ωB97M-V//ωB97X-D3(BJ) predicts that the gas-phase dissociation TeMe(NEt2)⁻ (in loosely held pieces) → TeMe + NEt2⁻ (remark: not checked against measurements) has an E_diss at 0 K of 1.35 eV. transition-state theory on HSE06-D3(BJ)//r²SCAN+rVV10 gives the reaction C2H5* → H* + C2H4(g) (β-hydride elimination; the group's β H atom goes to a surface Sb atom that is three or more bonds from its site) at two bonded surface atoms (Ga-C2H5 and bare Sb) on otherwise clean GaSb(110) (1.58 nm² cell) (remark: not checked against measurements; its electronic state is in doubt; the products lie above the transition state) a log k (base 10, s⁻¹), 400 °C of 0.6, a log k (base 10, s⁻¹), 550 °C of 2.8 and a log k (base 10, s⁻¹), 700 °C of 4.3. r²SCAN+rVV10 gives the band of the antisymmetric Si-F stretch of F bonded to Si (the lower in wavenumber of 2 such; one mode per cell) at the reacting site before the step F* + SiF3* → SiF4 (earlier: SiF4 dissociates at its bond to F) on pristine Ir(111) slab (cell area 1.0 nm²) a mean internuclear distance r of the bonds taking part in the stretch of 1.592 angstrom and a k∥ (Cartesian, interatomic, along the bond) of 29.0 eV/Å². HSE06 on r²SCAN+rVV10 geometries gives Pca2₁ HfO2 with an uncompensated oxygen-vacancy concentration of 3.12% of the O sublattice (Hf32O62 cell, energetically most favorable orientation of this phase when held to the polar phase's (001) plane at -2% equibiaxial strain) (remark: not checked against measurements) a film energy relative to the polar orthorhombic phase (Pca2_1) film of -31.6 meV per formula unit. r²SCAN gives tetragonal P42/nmc HfO2 with K substituting 6.25% of the cation sites and charge-compensating vacancies on 4.69% of the O sites (zero external stress, random alloy modelled by one Hf30K2O61 SQS) (remark: not checked against measurements; the tetragonal cell is distorted, and is tetragonal only on average) a shortest axis of the pseudocubic unit cell of 5.109 angstrom, a second-longest pseudocubic lattice parameter of 5.113 angstrom and a largest pseudocubic lattice parameter of 5.156 angstrom. LDA predicts that polar orthorhombic (Pca21) ZrO2 ((011) film at +3% biaxial strain, lowest unconstrained path found for polarization reversal in 32 formula units) (remark: not checked against measurements; the path passes a structure below both polar states) has a polarisation switching barrier of 17.0 meV per formula unit. DD-RSH-CAM gives Cu-site Rh in cuprite cuprous oxide (remark: this charge state isn't settled) a shortest Rh–O bond length, q = -1 of 2.05 angstrom and a Δr(Rh) from the lattice site, q = -1 of 0.00 angstrom. DD-r²SCAN gives Al on Si's site next to interstitial Cr in diamond cubic Si (Fd-3m) (net spin 4 μB at charge +1 and 5 μB at charge 0) (remark: the carrier changes its orbital on the way; such barriers missed their lab check, and real ones can be far lower) a non-radiative hole-capture barrier by Marcus theory, starting from charge state 0 of 0.17 eV. HSE predicts that Na on Ga's site in beta-Ga2O3 (C2/m) (on the Ga site with 6 O neighbours at a mean 2.00 Å, net spin 1 μB at charge -1 and 0 μB at charge -2) (remark: the carrier changes its orbital on the way; such barriers missed their lab check, and real ones can be far lower) has a classical electron-capture energy barrier from the crossing of the configuration-coordinate curves, initial charge -1 of 0.40 eV and a Marcus barrier for electron capture in charge state -1 of 0.63 eV. harmonic transition-state theory on optB88-vdW//rev-vdW-DF2 predicts that the reaction MoH2Cp2* → MoH2(cyclo[CCHCHCHCH])(Cp)* + H* on Mo/Si-terminated tetragonal MoSi2(110) (remark: the same calculation in rev-vdW-DF2 missed its lab check on barriers; an adsorbate's ring lies on the surface, and has nearly left its metal) has a 300 °C reverse rate constant per site at unit coverages, log10(k/s⁻¹) of 3.2. B2GP-PLYP-D3(BJ)//ωB97X-D3(BJ) gives the gas-phase dissociative ionization e⁻ + PMe2(tBu) → PMe2 + tBu⁺ + 2 e⁻ (remark: not checked against measurements) a thermochemical threshold at 0 K of 9.45 eV. rev-vdW-DF2 predicts that atomic H coadsorbed with a pre-existing N adlayer (14.8 atoms nm⁻²) on Si-terminated Mo3Si(110) (surface cell area 1.35 nm²) (remark: the surface itself rearranges; the layer rearranges into a lower form than its reference; the layer has a lower arrangement that the search missed; may include a further rebuilding of the surface) has a minimum adsorbate–surface H–Si distance of 1.48 angstrom. r²SCAN+rVV10 gives a surface S atom (bonded to Ge, and to In of the adsorbate; accepting an H bond from S; 0.1 Å below the adsorbate-free surface's top heavy atom) beside the adsorbed product of the step S-H* + InMe3 → S-InMe2* + CH4 on Ge(100)-2×1 surface saturated with H–Ge–Ge–SH dimers, all oriented the same way within a row (θ = 0.78 nm⁻²) (remark: the product may have lower forms) an internuclear distance of the sulfur-germanium bond of 2.20 angstrom, a S–In bond length to the adsorbate of 2.51 angstrom and a length of the hydrogen bond accepted from sulfur, measured between H and the acceptor of 2.69 angstrom. GGA-PBEsol gives the band of the rock of CH3 bonded to Si (the highest in wavenumber of 3 such; 3 modes per cell) at the reacting site after the step O-H* + SiMe3(NMe2) → O-SiMe3* + HNMe2 on α-cristobalite SiO2(101) with 2.4 OSiMe3 and 2.4 OH per nm² (1.6 nm² cell) (remark: such values missed their lab check in r2SCAN+rVV10; one of several forms of this termination; the product may have lower forms) an intensity-weighted centroid of the harmonic frequencies of 832 1/cm. HISS gives an extra hydrogen atom in an interstitial position near the SiO2/SiC(1-100) boundary (4H polytype) (1.8 Å deep in the amorphous SiO2 measured from interface #2, number of bonds: 1 to O for charge +1 e, 1 to C for charge -1 e) (remark: one site in one model; the H stays a proton, with its electrons on the stack's own atoms; not converged with the cell's size; its depth differs with its charge; the same calculation in HSE06 missed its lab check) a U_eff = E(q+1) + E(q−1) − 2E(q) at q = 0 of 0.29 eV. r²SCAN predicts that a freestanding [111]-oriented nanowire, 0.56 nm in diameter, of osmium monosilicide (Pm-3m) (10 atoms per unit cell, composition Os5Si5, T = 300 K, transport along the wire axis) (remark: not checked against measurements; partly reconstructed from the ideal cut; magnetic here, unlike the bulk, perhaps spuriously; its moments gain little, and may vanish with more k-points) has a ballistic conductance of 1.59 G₀, a ballistic conductance per unit cross-sectional area of 0.493 ×10¹⁵ S/m², a specific ballistic conductance (G/A) divided by its bulk value of 1.05, a conductivity relative to bulk at the same constant relaxation time of 0.400 and a relative contribution of the majority spin channel to the total ballistic conductance of 36 %. harmonic transition-state theory on r²SCAN+rVV10//rev-vdW-DF2 predicts that the elementary step Si3H8(ads) → SiH3SiH2SiH2(ads) + H(ads) on NiSi(111) terminated by both Ni and Si, at a 1-dimethylamino-2-propoxide precoverage of 1.9 nm⁻² (1.54 nm² cell, dmap: 1-dimethylamino-2-propoxide) (remark: the same calculation in rev-vdW-DF2 missed its lab check on clean surfaces' barriers; an adsorbed state may be short-lived; it may split as it lands; the layer has a lower arrangement that the search missed; getting through the layer probably has a higher barrier; no saddle, as the path falls straight to the products) has a 200 °C forward rate constant, log10(k/s⁻¹) of 13.0, a 300 °C forward rate constant, log10(k/s⁻¹) of 13.1 and a 400 °C forward rate constant, log10(k/s⁻¹) of 13.1. r²SCAN gives ZnS (F-43m) (in tension along [111], other stresses relaxed) a length of the most stretched Zn–S bond at 12.5% tensile strain of 2.566 angstrom, a length of the most stretched Zn–S bond at 13.8% tensile strain of 2.621 angstrom, a length of the most stretched Zn–S bond at 15% tensile strain of 2.684 angstrom and a length of the most stretched Zn–S bond at 17.5% tensile strain of 2.850 angstrom. ωB97X-D3(BJ) gives gaseous SbCl2(NHtBu) (name: (tert-butylamido)dichloroantimony) a zero-point energy EZP of 3.850 eV. HSE gives C on O's site next to Sn on Hf's site in monoclinic HfO2 (P21/c) (on the O site with 4 Hf neighbours at a mean 2.20 Å, net spin 1 μB at charge -1 and 0 μB at charge -2) (remark: one charge is never the lowest (negative U); such values missed their lab check) an energy released on relaxing charge state -1 from the equilibrium geometry of charge state -2 to its own of 0.97 eV, a S (q = -1, from the q = -2 geometry) of 26, an effective harmonic phonon energy of the q = -1 potential energy curve in the -1/-2 configuration coordinate diagram of 31 meV, an energy released on relaxing charge state -2 from the equilibrium geometry of charge state -1 to its own of 0.99 eV, a S (q = -2, from the q = -1 geometry) of 25 and an effective harmonic phonon energy of the q = -2 potential energy curve in the -1/-2 configuration coordinate diagram of 32 meV. r²SCAN predicts that an O atom (bonded to 2 In and 3 Zn; 3.40 Å from the defect) at an O vacancy (charge 0; the missing O was bonded to 1 In and 3 Zn; nearest metals Zn at 1.6 Å, Zn at 1.8 Å, Zn at 1.8 Å, In at 2.6 Å and Zn at 3.1 Å) in amorphous oxide of In and Zn in the atomic ratio 1:3 (remark: such values missed their lab check; a learned potential made the glass) has a ¹⁷O quadrupolar coupling constant C_Q of -1.83 MHz and an asymmetry parameter η of the electric field gradient tensor of 0.53. a collision-limit estimate on ωB97M(2)//PBE0-D3(BJ) gives the gas-phase reaction Ir(C5Me5)(cod) → Ir(C5Me5) + cod (cod: 1,5-cyclooctadiene) (remark: not checked against measurements) a log10 of an upper bound on the high-pressure rate constant in s⁻¹ at 200 °C of -36.9, a log10 of an upper bound on the high-pressure rate constant in s⁻¹ at 300 °C of -26.8 and a log10 of an upper bound on the high-pressure rate constant in s⁻¹ at 400 °C of -19.7. r²SCAN+rVV10 predicts that a surface N atom (bonded to H and Ti, and to N of the adsorbate; 1.1 Å above the adsorbate-free surface's top heavy atom) beside adsorbed atomic N on NH-terminated TiN(111) (1 ML of NH on the sites of the next N layer) (θ = 1.08 nm⁻²) (remark: an idealized termination; a bond of the surface opens) has an internuclear distance of the nitrogen-hydrogen bond of 1.03 angstrom, an internuclear distance of the nitrogen-titanium bond of 2.14 angstrom and a length of the N–N bond to the adsorbate of 1.36 angstrom. GGA-PBEsol predicts that B3-type GaN with Cr at 4.17% cation-site occupancy (zero external stress, random alloy modelled by one Ga46Cr2N48 SQS) (remark: not checked against measurements) has a ΔE relative to wurtzite of 8.4 meV per formula unit.